DFT results

| crystal | case | method | remark | result |
|---|---|---|---|---|
| gas-phase dissociative electron attachment e⁻ + GaMe2(AsH3) → GaMe2⁻ + AsH3 | - | PBE0-D3(BJ)//ωB97X-D3(BJ) | not checked against measurements | thermochemical threshold energy at 0 K -0.62 eV |
| free pair of neutral selenium and rhenium atoms | vs. E<sub>cm</sub>, classical scattering on the repulsive part of V(r), lowest state found | scalar-relativistic PBE0 | not checked against measurements | momentum-transfer cross section (at 100 eV) 4.77 Å²; momentum-transfer cross section (at 300 eV) 3.09 Å²; momentum-transfer cross section (at 1000 eV) 1.74 Å²; momentum-transfer cross section (at 3000 eV) 0.974 Å² |